First-principles data

When InNiGe (space group No. 216) is calculated with PET-OMat-S (machine-learned potential), the compression modulus is 96 GPa.
When ZrTa2Ru (space group P4mm) is calculated with HSE06 hybrid DFT, the compression modulus is 195 GPa.
When Pt4Ti2HfP4 (space group No. 121) is calculated with DFT (PBEsol), the compression modulus is 147 GPa.
When ordered Rb0.5Li0.5IO3 (space group No. 6) is calculated with HSE12s, the compression modulus is 12 GPa.